Simulation summary

Q: What does PBEsol give for Ta2MoCd (Fm-3m)?
A: The bulk modulus B is 200 GPa.

Q: What does PBEsol give for tetragonal HgSnPb₂Te₄ (No. 123)?
A: The bulk modulus B is 46 GPa.